Simulation summary

Formula	Space group	Theory	Magnetization M [μB per atom]
stibioclaudetite (SbAsO3)	P21/c	HSE06+D3	0.00